Within PET-OMat-S (machine-learned potential), orthorhombic intermetallic Ba<sub>2</sub>Sr<sub>2</sub>LiZn (space group #38) is found to have an E<sub>f</sub> of -0.1 eV per atom.
Within PET-MAD-S 1.6 (machine-learned potential), LaRhTl4Si2 (space group P4/mmm) (remark: doubtful: it relaxed to a cell whose proportions differ from the given one's by over 8%) is found to have a mean atomic volume of 24 A^3/atom.
Within MACE-MPA-0 (machine-learned potential), Ba2UCoO6 (space group Fm-3m) is found to have a compression modulus of 98 GPa.
monoclinic Ca<sub>2</sub>ZnNSb (space group #11) (under biaxial strain of -1% in the (100) plane) was studied in r²SCAN, where its mean atomic volume equals 22 A^3/atom.
rhombohedral AgBiSe<sub>2</sub> was studied in M11, where its calculated E<sub>g</sub> (direct) equals 5.494 eV and its median optical transition energy equals 7.109 eV.
Within SCAN, tetragonal NaClF (space group #139) (remark: doubtful: it includes the strain energy of another functional's geometry) is found to have an E<sub>f</sub> of -1.9 eV per atom.
Within HSE, BaMoF6 (space group R-3) (+1.12% shear strain between [11-20] and [0001]) is found to have a net spin moment of 0.2 μ_B/atom.
TaNbI6Br2 (space group C2) (-0.75% uniaxial strain along [010]) was studied in rVV10 (remark: doubtful: the gap is so narrow that the bands may be inverted), where its conduction-band effective mass equals 1.18 m_e.